With r²SCAN, we obtain for Sn5AlZn6Zr4 [Fmmm] (remark: doubtful) an energy of mixing ΔE_mix (reference states: Zr2Zn3Al3 and Zr2Zn3Sn3, both in space group Pmmm) of -3.291 meV per atom.